DFT results

At the MACE-MPA-0 (machine-learned potential) level, monoclinic YScSi2O7 (space group No. 5) shows a volume of 13 Å³ per atom.
At the DFT (PBE) level, the (010) surface of ZnSnPAs (space group Cc) (4.1 Å film) shows a mean distance to the nearest neighbour of 2.416 Å, a distance between the film's outermost nuclei of 2.513 Å and a shortest distance between two atoms of 2.330 Å.
At the r2SCAN meta-GGA level, a (0001)-oriented surface of hexagonal TiGe (space group No. 194) (15.2 Å thick film) (remark: doubtful: it includes the strain energy of another functional's geometry) shows a surface energy of 1.3 J/m².
According to MACE-MPA-0 (machine-learned potential), an Al_Si center (site 2 of 3) in monoclinic Ge11Si3 (space group No. 8) (on 1 of 9 sublattice sites) has a substitution energy of 0.1 eV.